| Compound | System | Method | Remark | Nearest-neighbour distance from the molecule's Cl to inhibitor H [Å] | Vertical distance of the precursor's Mo above the undisturbed layer's highest heavy atom [Å] | q_Bader of the adsorbed molecule [e] |
|---|---|---|---|---|---|---|
| pristine Ru(0001) | MoO2Cl2 adsorbed on a full inhibitor layer of butanethiol (bound by BuSH → C4H9S* + ½ H2; 5.7 per nm²), less one molecule per cell,, 1.57 nm² cell | r2SCAN+rVV10 | it binds more strongly between the inhibitors; the adsorbed precursor is ionized, so this holds only at about one per cell | 2.76 | 0.0 | -0.59 |
| non-crystalline Al2O3 with 7.2 surface OH groups per square nanometer | MoCl5 adsorbed on a full inhibitor layer of dichlorodimethylsilane (bound by SiMe2Cl2 + H* → SiC2H6Cl* + HCl; 3.6 per nm²), 1.11 nm² cell | r2SCAN+rVV10 | one patch of a glass that a learned potential made; the slab has a lower form | 2.71 | 2.6 | -0.02 |